Calculated properties

With HSE06, we obtain for m-phase HfO2 (P21/c) with a cerium content of 9.38% of all cations (zero stress, one Hf29Ce3O64 special quasirandom structure (SQS)) a mean static dielectric constant at fixed strain of 18.3, a lowest principal clamped static permittivity ε^S of 15.7, a middle eigenvalue of the static dielectric tensor at fixed strain of 18.6 and a largest principal low-frequency dielectric constant, clamped (fixed strain) of 20.5.
With HISS, we obtain for (O2)_i in a-InGaO (In:Ga = 1:1) (site beside a cavity, triplet O2 when q = 0, no metal–O bond at either end) (remark: a learned potential made the glass; not checked against measurements, and a related check on crystals missed; one site in one model) an effective Hubbard correlation energy U of the defect of 0.38 eV.
Calculations on the gas-phase dissociation Ta(NMe2)5 → Ta(NMe2)4 + NMe2 with B2GP-PLYP-D3(BJ)//ωB97X-D3(BJ) (remark: not checked against measurements) yield a bond dissociation energy at 0 K of 3.05 eV.
Calculations on the (B_Ga + N_i) complex in gallium nitride (charge +1, spin 1, about Cs symmetry, nucleus: Ga with 4 N at 1.96 to 2.03 Å, 3.37 Å from the atom with the most spin) with HSE06 (remark: the isotropic part lacks core polarization) yield a smallest-magnitude principal value of the ⁶⁹Ga hyperfine tensor of -9.95 MHz, a ⁶⁹Ga principal hyperfine coupling constant (second largest in magnitude) of -12.7 MHz and a ⁶⁹Ga principal hyperfine coupling constant (largest in magnitude) of -12.9 MHz.
Calculations on dicobalt hexacarbonyl tert-butylacetylene adsorbed on W(110), with half a layer of O in threefold hollows (2×1) (coverage 0.59 per nm², intact) with rev-vdW-DF2 (remark: a bond of the surface opens) yield a closest bonding distance of adsorbate C to surface W of 2.12 Å.
Calculations on surface decomposition of Nb(CH3)3Cl* to Nb(CH3)3* + Cl* on the Si termination of NbSi2(10-12) with harmonic transition-state theory on rev-vdW-DF2 (remark: this method missed its lab check on barriers; the surface itself rearranges; the barrier may be far too high, as the path may not begin at the reactant's lowest pose) yield a lg(k_rev/s⁻¹) at 300 °C, site-normalised, unit coverages of 4.0.
With LAK on r²SCAN geometries, we obtain for an O atom (bonded to 2 In, 1 Ga and 1 Zn; 2.61 Å from the defect) at an O vacancy holding one H (charge -1; as H on metal; the missing O was bonded to 3 In and 1 Ga; nearest metals Ga at 2.0 Å, In at 2.3 Å, In at 2.3 Å, In at 2.8 Å and Zn at 3.5 Å) in amorphous In-Ga-Zn oxide (In:Ga:Zn = 3:2:1) (remark: such values missed their lab check; a learned potential made the glass; it may ionize in a larger cell; metals trap two of the electrons, and in HSE06 such forms are almost never as stable as charge +1; includes a lasting rearrangement of the glass) an electric quadrupole coupling constant C_Q of the O-17 nucleus of -2.82 MHz.
Calculations on Mn diffusion by exchange with a vacancy in ruthenium aluminide (Pm-3m) (Al-substitutional, in a pair with V_Al, rich limits at Δμ_i = 0 or zero vacancy formation energy, whichever is reached first, without other compounds) with PBEsol on r²SCAN geometries (remark: the same calculation in r2SCAN missed its lab check; the vacancy wasn't relaxed in its final electronic state; diffusion in real samples may be far faster) yield a diffusion activation energy at the equilibrium vacancy concentration under Ru-rich conditions of 6.75 eV and a diffusion activation energy at the equilibrium vacancy concentration under Al-rich conditions of 8.00 eV.
Calculations on delta-Al3Ni2 ((0001) single crystal, in-plane transport perpendicular to [11-20], fully diffuse surface scattering (p = 0)) with r²SCAN + a Boltzmann size-effect model (remark: not checked against measurements; its bulk resistivity comes from a calculation that missed its lab check) yield a thin-film resistivity at 295 K and 5 nm thickness of 13.4 μΩ·cm, a thin-film resistivity at 295 K and 10 nm thickness of 9.17 μΩ·cm and a thin-film resistivity at 295 K and 20 nm thickness of 6.80 μΩ·cm.
Calculations on IM2 (aqueous Si–O cleavage by HF2⁻, Si(OH)F2-OSi(OH)3 cluster model of SiO2) (3 further explicit waters, etchant at 1 mol/L, associative path; at this point: adduct) with B3LYP-D4/C-PCM yield a distance between the central Si and the leaving O of 1.737 Å.
With LDA, we obtain for tetragonal (P42/nmc) ZrO2 with Gd on 6.25% of the cation sites and Nb on 6.25% of the cation sites (stress-free, one quasi-random Zr28Gd2Nb2O64 cell) (remark: not checked against measurements) an ε_∞ (mean) of 5.62.
Calculations on the reaction HBpin → B(pin)* + H* (HBpin = pinacolborane) on Mo (110), bare (1.12 nm² periodic slab model) with r²SCAN+rVV10 (remark: this method missed its lab check on barriers) yield an energy barrier with respect to the adsorbed state of 0.07 eV and a transition-state level, with the zero of energy at the separated reactants of -2.05 eV.
With B2GP-PLYP-D3(BJ)//ωB97X-D3(BJ), we obtain for the gas-phase dissociative ionization e⁻ + GeBr2I → GeBr2⁺ + I + 2 e⁻ (remark: not checked against measurements) a thermochemical threshold E_th(0 K) of 10.51 eV.
With r²SCAN + Boltzmann transport with a constant mean free path, we obtain for Zr4CuP (P4/mcc) (r2SCAN structure) (remark: this method missed its lab check; the bands' parts of the mean Hall coefficient nearly cancel, so unequal scattering could change even its sign) an apparent carrier concentration from the magnitude of the mean Hall coefficient at 295 K of 4.47 ×10²² cm⁻³ and a Hall mobility per nm of mean free path at 295 K of 0.799 cm²/(V s).
Calculations on CsCl-type HgLu (Pm-3m) (r²SCAN geometry) with LAK + Boltzmann transport with a constant mean free path (remark: the same calculation in r2SCAN missed its lab check) yield a normal Hall coefficient at 295 K (low field, negative for n-type conduction) of 0.982 ×10⁻¹⁰ m³/C.
Calculations on the Σ21 (541)[-111] symmetric tilt grain boundary in fcc Cu with r2SCAN (remark: this method missed its lab check) yield a GB energy of 0.861 J m-2 and an area-normalised excess volume of 0.26 Å.